Computed values

Q: What does r2SCAN meta-GGA give for YLu₅Al₂N₂ (No. 139)?
A: The DOS near EF (about ±0.4 eV) is 0.373 states/eV per atom and the mixing energy relative to Y₃AlN and Lu₃AlN in the Pm3̄m structure is 2.652 meV per atom.

Q: What does PET-MAD-S 1.6 (machine-learned potential) give for PdAu₂Al₆(001) surface (No. 71) (d_slab = 6.3 Å)?
A: The E_surf is 1.23 J m-2.

Q: What does HSE06 hybrid DFT give for Ti substituting for Sc (14-fold site) in Mg4Sc3Ag (P4/mmm) (1 in 12) (remark: doubtful: the cells may be in different spin or electronic states, so their differences needn't come from the stated change)?
A: The substitution energy is 0.31 eV.

Task: estimate the mBJ result for Lu₄Te₃S₂O₂ (No. 5) (remark: doubtful).
Answer: electron effective mass m* 0.26 m0

Q: What does HISS give for V₅Al₃ (No. 139)?
A: The DOS near EF (about ±0.2 eV) is 0.440 states/eV per atom.

Q: What does HSE06 hybrid DFT give for Sn4SiGe5 (Cm)?
A: The DOS near EF (about ±0.4 eV) is 0.032 states/eV per atom.

Q: What does r2SCAN meta-GGA give for Cd substituting for Ag (3-fold site) in Ag2VAsO6 (P-1) (1 in 8)?
A: The total spin magnetic moment of the cell is 1 μB and the largest on-site spin moment is 0.654 μB.

Q: What does GW (G0W0@r2SCAN) give for a neutral Sn vacancy defect (VSn) in CsKZnSn (No. 40) (32-atom simulation cell) (remark: doubtful)?
A: The calculated widest band gap in the vicinity of the Fermi level is 0.516 eV and the calculated E_gap (HOMO-LUMO) is 0.516 eV.

Q: What does TM give for Pb substituting for Si in Ti5Si2Bi (Fmmm) (1 in 8) (remark: doubtful: it includes the strain energy of another functional's geometry)?
A: The substitution energy is 2.85 eV.

Task: estimate the vdW-DF3-opt1 result for Sn substituting for Al (12-fold site) in IrCuAl2 (Cmme) (1 in 24) (remark: doubtful: it includes the strain energy of another functional's geometry).
Answer: substitution energy 2.42 eV

Task: estimate the BEEF-vdW result for NaCl-type PuBi(110) surface (d_slab = 8.9 Å) (remark: not the ground state; doubtful: it includes the strain energy of another functional's geometry).
Answer: E_surf 0.83 J m-2

Q: What does BEEF-vdW give for Ga substituting for Pt (next to 2 Mo, 6 Ni and 4 Pt) in MoPt6Ni5 (Cmmm) (1 in 18) (remark: doubtful: it includes the strain energy of another functional's geometry)?
A: The substitution energy is -0.66 eV.

Q: What does DFT-LDA give for the (100) surface of In4SbSe3 (I4/mmm) (11.8 Å film) (remark: doubtful: it includes the strain energy of another functional's geometry)?
A: The E_surf is 0.44 J m-2.

Q: What does r2SCAN meta-GGA give for Ti₃Mo₂C₅ (No. 12)?
A: The DOS near EF (about ±0.4 eV) is 0.362 states/eV per atom, the Voigt–Reuss–Hill shear modulus is 212.8 GPa, the Young's modulus (Voigt–Reuss–Hill average) is 517.3 GPa, the Hill-averaged Poisson ratio is 0.215, the longitudinal sound velocity vl (polycrystalline) is 9.514 km/s and the isotropic aggregate VS is 5.729 km/s.

Q: What does PBEsol+DMFT give for a neutral Sc vacancy defect (VSc) in Sc₃Ir₂CoSn₃ (No. 189) (27-atom simulation cell)?
A: The largest persistent d-electron local moment in the paramagnet is 0.408 μB and the largest instantaneous d-shell magnetic moment is 1.447 μB.

Q: What does PET-OMat-S (machine-learned potential) give for RhCo(110) surface (No. 99) (d_slab = 5.5 Å)?
A: The E_surf is 2.34 J m-2.